Calculated properties

formula; system; method; remark; result
Mo(110) (clean surface); "reaction MoOCl4 → MoOCl3* + Cl* at a full inhibitor layer of pyridine (bound by pyridine → C5H4N* + ½ H2; 4.6 per nm²), 1.54 nm² supercell"; optB88-vdW//r2SCAN+rVV10; not checked against measurements; reaction energy from the separated reactants to the adsorbed products -2.22 eV
Si (001) (2×1 phase, H-capped elsewhere); band of the Ge-Si stretch of SiH2 bonded to Cl and Ge (one mode per cell) at the reacting site after the step SiH2Cl2(g) → SiH2Cl* + Cl* (at neighbouring atoms of two dimers in one row (bare Ge and bare Ge)), cell area 2.4 nm²; r2SCAN+rVV10; the product may have lower forms; "harmonic frequency 342 1/cm; ω_harm (D in place of H) 332 1/cm"
solution-phase equilibrium [WO₃(OH)]⁻ ⇄ [WO₄]²⁻ + H⁺ (solvent: water); -; PBE0-D3(BJ)/SMD//B3LYP-D4 with 12 explicit outer waters; "the same calculation in ωB97M-V/SMD missed its lab check; the method's mean absolute error on like measurements is 2.2 log units"; pKa value at 25 °C 3.4
beta-Si₃N₄; Pd_{Si}, most stable configuration of each charge state; DFT (r2SCAN); "the spin is unsure; not checked against measurements"; relaxation volume in charge state 0 8.3 Å^3
an adlayer of CO on W(110); 1.14 nm² cell; optB88-vdW//rev-vdW-DF2; -; average chemisorption or physisorption energy per adsorbate at 14.1 per nm², negative if bound -1.73 eV
cation-terminated In₀.₅Ga₀.₅As(001) capped with Al₂O₃; "Al atom (bonded to 4 O at 1.78 to 2.12 Å; 1.7 Å from the defect's centre; 2.0 Å into the amorphous Al2O3 from the interface) at an O vacancy (charge 0; 3.3 Å into the amorphous Al2O3 from the interface) in a stack"; PBEsol ΔSCF on HSE06 geometries; "atoms' shifts narrowly missed their lab check; one small model of the interface; the alloy is an ordered stand-in; the frozen core made Al's shifts 12% off in test molecules"; "aluminum 2p binding energy minus its average over the interior of the amorphous Al₂O₃ lacking the defect 0.05 eV; initial-state (IS) core-level shift ΔE_IS of Al 2p, with the mean binding energy inside the defect-free amorphous Al₂O₃ taken as zero 0.76 eV; screening contribution to the Al 2p binding-energy shift with respect to the average inside the a-Al₂O₃ without the defect -0.71 eV"
wurtzite AlN doped with 33.3% La on the cation sites; (0001) thin film under -3% biaxial strain, one quasirandom Al₃₂La₁₆N₄₈ supercell, monodomain state; DFT (r2SCAN); "not checked against measurements; functionals disagree widely"; stress-form piezoelectric constant (e33) 0.05 C/m2
perovskite (SrTiO₃)_8 cell with Zn occupying 1 and Ta occupying 2 of the Ti positions; most stable configuration found, fully relaxed, P1 symmetry, pseudocubic a ≤ b ≤ c; DFT-PBEsol; the same calculation in PBEsol on the r2SCAN+rVV10 structure missed its lab check; "electronic contribution to the permittivity along a 5.59; ε_∞ along b 5.59; optical dielectric constant along the c axis 5.45"
AlH₂I(ads) → AlH₂(ads) + I(ads) on Al-terminated Al₃Ta(110); -; rev-vdW-DF2; this method puts whole depositions too far uphill; energy change of the surface reaction, each species adsorbed on its own 0.43 eV
a-In–Ga–Zn–O with cation ratio In:Ga:Zn = 4:1:1; "In atom (neighbours O at 2.01, 2.12, 2.16, 2.16 and 2.21 Å; nearest metal In at 3.08 Å; 3.91 Å from the defect) at an O vacancy (charge +1; the missing O was bonded to 3 In and 1 Zn; nearest metals In at 2.2 Å, In at 2.3 Å, Zn at 2.6 Å, In at 2.6 Å and Ga at 3.3 Å)"; HSE06 on r2SCAN geometries; "a learned potential made the glass; it may ionize in a larger cell; this form is never the stable one in HSE06"; "s-orbital spin population in the atom's PAW sphere 0.007 electrons; p-orbital spin population in the atom's PAW sphere 0.001 electrons; n_d↑ − n_d↓ in the atom's PAW sphere 0.001 electrons"
SiO₂(101) (α-cristobalite, 4.9 single silanols/nm²); "band of the bend of CH bonded to two C (the 4th highest in wavenumber of 7 such; 2 modes per cell) at the reacting site after the step O-H* + SiPh(OMe)3 → O-SiPh(OMe)2* + MeOH, cell area 1.6 nm²"; rev-vdW-DF2; "such values missed their lab check in r2SCAN+rVV10; the product may have lower forms"; intensity-weighted mean harmonic frequency 981 1/cm
a-In–Ga–Zn–O with cation ratio In:Ga:Zn = 2:2:1; "In atom (neighbours O at 2.07, 2.10, 2.13 and 2.13 Å; H at 2.27 Å; nearest metal In at 3.22 Å; 2.27 Å from the defect) at interstitial H (charge 0; as H on metal; nearest metals In at 2.3 Å, Ga at 2.3 Å, In at 2.4 Å, Ga at 2.4 Å and Ga at 2.9 Å)"; LAK on r2SCAN geometries; "a learned potential made the glass; this form is never the stable one in HSE06"; "s-orbital spin population in the atom's PAW sphere -0.006 electrons; p-orbital spin population in the atom's PAW sphere -0.002 electrons; n_d↑ − n_d↓ in the atom's PAW sphere 0.006 electrons"